compound & symmetry & case & theory & remark & result \\
\hline
orthorhombic AgSi$_{2}$P$_{3}$ & Cmc2$_{1}$ & - & HSE06+D3 & - & computed E$_{gap}$ 1.78 eV \\
NaCa2Lu2AsS4 & C2/m & (001) surface & r2SCAN & - & γ$_{surf}$ 0.67 J/m2 \\
rhombohedral strontium nitride (Sr$_{3}$N) & R$\bar{3}$c & - & r2SCAN & - & net magnetization 0.00 Bohr magnetons per atom \\
hexagonal Ba-Mn compound BaMn$_{3}$ & P6$_{3}$/mmc & - & r2SCAN & - & rigidity modulus 14 GPa; modulus of elasticity 34 GPa \\
trigonal Be$_{2}$LiNOF$_{6}$ (10$\bar{1}$0) & P3$_{1}$21 & - & r2SCAN+D3 & - & γ$_{surf}$ 0.30 J/m2 \\
cubic barium rhenium oxide (Ba$_{4}$Re$_{6}$O$_{19}$) & I23 & - & a learned potential, at 300 K with vibrations, on a structure that the potential relaxed and DFT didn't & - & V(300 K) from an ML potential including phonons 14.20 A^3/atom \\
rhombohedral As$_{10}$S$_{12}$O$_{12}$ & R$\bar{3}$m & gap: HSE06, wavelength: 589, thickness: 500 & r2SCAN with independent particles and HSE06's gap & - & difference in optical absorption threshold between polarizations 0.01 eV; α(589 nm) 0.00 per μm; photovoltaic efficiency limit for an absorber thickness of 500 nm 1.7 %; independent-particle electronic dielectric constant 4.40; Abbe number 14.5 \\
PbBiTe2 & R-3m & - & r2SCAN+rVV10 & - & formation energy -0.23 eV per atom \\
TlNbSe3 & P212121 & (102) surface & r2SCAN+rVV10 & - & γ$_{surf}$ 0.30 J/m2 \\
V3CAs & Cmcm & - & r2SCAN & - & K$_{0}$ 201 GPa \\
KZn12Al & Fm-3c & - & r2SCAN & - & calculated density 6.24 g/cc; signed distance to the hull of all other phases (positive above) 14 meV atom⁻¹; cohesive energy of the solid 1.66 eV per atom; DOS at E$_{F}$ 0.25 per eV per atom \\
monoclinic sodium manganese aluminum fluoride (Na$_{5}$Mn$_{2}$AlF$_{12}$) & P2$_{1}$/c & - & r2SCAN+U, with HSE06's ε∞ & - & highest phonon frequency at Γ with the non-analytical term correction 665 1/cm; inverse effective dielectric constant (1/ε$_{∞}$ − 1/ε_0) 0.404 \\
tetragonal Li$_{2}$SiSb (221) & P4/mmm & - & r2SCAN & - & γ$_{surf}$ 0.50 J/m2 \\
trigonal Al$_{2}$SbTe & P$\bar{3}$m1 & - & r2SCAN+rVV10 & - & volume per atom 30.5 A^3/atom \\
trigonal Mg$_{7}$MnO$_{14}$As$_{2}$ & P3 & - & r2SCAN+U+rVV10 & - & maximum local moment m$_{max}$ 2.61 μB; net magnetization 0.00 T; ferromagnetic stabilization energy relative to the lowest competing magnetic order -2 meV per magnetic atom \\
tetragonal CuZr$_{3}$Si$_{3}$As$_{3}$ (001) & P4/nmm & - & r2SCAN & - & γ$_{surf}$ 0.77 J/m2 \\
chalcopyrite MgSiN$_{2}$ & I$\bar{4}$2d & bands: hse06, direction: fastest, kelvin: 600, field: 100, length: 50 & ensemble Monte Carlo (on r2SCAN's valleys corrected by HSE06) & - & Monte Carlo electron mobility along the field at 600 K 85 cm² V⁻¹ s⁻¹ \\
triclinic thallium cadmium zinc telluride (Tl$_{8}$Cd$_{3}$Zn$_{9}$Te$_{16}$) & P1 & - & r2SCAN & - & volume per atom 30.4 A^3/atom \\
orthorhombic thallium copper selenide (TlCuSe$_{4}$) & P2$_{1}$2$_{1}$2$_{1}$ & - & r2SCAN+rVV10 & with spin-orbit coupling & signed distance to the hull of all other phases (positive above) 45 meV atom⁻¹ \\
Ba3SrGa3Al3O12Te & P1 & - & HSE06 & - & HSE06 lattice thermal conductivity along the most conductive direction at room temperature 1.37 W/(m K) \\
tetragonal copper tungsten telluride (Cu$_{2}$WTe$_{4}$) & I$\bar{4}$2m & temperature: 300 & Boltzmann equation in r2SCAN+rVV10 & - & average κ$_{L}$ at room temperature (BTE, r2SCAN) 3.49 W/(m K); 300 K lattice thermal conductivity (LTC) in the lowest-κ direction from r2SCAN Boltzmann transport calculations 1.34 W/(m K); κ$_{L}$ anisotropy (max/min) at room temperature from the r²SCAN phonon BTE 3.40; mean ratio of phonon line width to phonon frequency at room temperature (DFT-BTE, r2SCAN) 0.94 %; off-diagonal share of the lattice thermal conductivity at room temperature from r2SCAN Boltzmann transport 1.24 % \\
Ti5In3 & P63/mcm & - & r2SCAN & - & net transport spin polarization along the majority-spin direction -7 %; minimum plasma frequency over all directions 0.81 eV; ω$_{p}$ (maximum over directions) 1.71 eV; ρλ product 56.9 10⁻¹⁶ Ω m²; best-axis ρλ product 29.1 10⁻¹⁶ Ω m²; resistivity × electron MFP, worst axis 108.8 10⁻¹⁶ Ω m² \\
orthorhombic AlNOF$_{4}$ & Pbcm & - & r2SCAN+rVV10 & - & volume per atom 11.1 A^3/atom \\
rhombohedral AlCdGe$_{3}$Si$_{3}$AsS & R3m & - & HSE06 & - & computed E$_{gap}$ 1.12 eV \\